| Compound | Space group | Theory | Remark | Energy of mixing from In2GeSTe2 and In2SiSTe2 in the I4mm structure [meV/atom] |
|---|---|---|---|---|
| ordered In$_{2}$Si$_{0.5}$Ge$_{0.5}$STe$_{2}$ | Amm2 | DFT (r2SCAN) | doubtful: it includes the strain energy of another functional's geometry | 9.738 |